Q: What does HSE06 give for Na4Cd4P2BiSb (space group Pm) (remark: doubtful: it includes the strain energy of another functional's geometry)?
A: The energy of mixing ΔE_mix (reference states: Na2Cd2PSb and Na2Cd2PBi, both in space group R3m) is 2.320 meV/atom.